Simulation summary

| Compound | Space group | System | Functional | Remark | Result |
|---|---|---|---|---|---|
| TaW$_{2}$SiMo$_{2}$ | I4/mmm | - | r2SCAN+D3(BJ)-ATM | - | E$_{f}$ -0.01 eV atom⁻¹ |
| CoNiAl$_{6}$ | R3m | - | DFT (PBEsol) | - | lattice parameter a 2.769 Å; lattice parameter c 51.76 Å; crystal density 4.051 g/cm³; ⟨d$_{NN}$⟩ 2.598 Å |
| ReNiSn | F-43m | - | MS-PBEl | - | mean atomic volume 16.8 Å³ per atom |
| ScZr2In3 | Cmmm | -3.6% biaxial strain in the (010) plane, other dimensions held | DFT (PBEsol) | - | calculated band-gap energy 0.00 eV |
| Ca$_{6}$HfS$_{8}$ | Fm-3m | - | DFT (PBEsol) | - | bulk modulus 55 GPa |
| Sr$_{2}$PtAuGa$_{12}$ | I4/mmm | +3% equibiaxial strain in (100) | PET-OMat-S (machine-learned potential) | - | strain energy 8.643 meV atom⁻¹; mean in-plane stress σ$_{∥}$ (positive = tensile) 2.219 GPa |
| BaCu$_{2}$TiS$_{4}$ | I222 | - | evGW@r2SCAN | - | calculated band-gap energy 2.40 eV |
| MnNi$_{2}$Co | I4/mmm | - | SevenNet-l3i5 (machine-learned potential) | - | E$_{f}$ -0.03 eV atom⁻¹ |
| arsenic monoselenide | P2$_{1}$/c | +1% uniaxial strain parallel to [010] | r2SCAN+D3(BJ) | - | d$_{max}$ from As to its first coordination shell 2.588 Å |
| CoNi$_{3}$Al$_{2}$ | P4mm | - | DFT (PBEsol) | - | lattice parameter a 2.791 Å; lattice parameter c 8.612 Å; crystal density 7.150 g/cm³; ⟨d$_{NN}$⟩ 2.431 Å |
| Ca$_{5}$In | C2/m | - | r2SCAN meta-GGA | - | ⟨d⟩ from the In site to its 8 NNs 3.385 Å |
| InGaTe2 | I4/mcm | - | DFT (PBEsol) | - | energy difference ΔE with respect to the I222 phase -45.89 meV atom⁻¹ |
| GaAl$_{2}$As$_{3}$ | P3m1 | - | HSE06 hybrid DFT | - | E$_{f}$ -0.58 eV atom⁻¹ |
| Ag2InBiI6 | R3 | - | r2SCAN meta-GGA | - | bulk modulus 12 GPa |
| MgSnS$_{3}$ | C2/c | - | TASK | - | calculated minimum direct band gap 2.171 eV |
| GeSi13 | Cm | at 0.5 GPa | DFT (PBEsol) | doubtful | effective mass of electrons 0.26 m_e |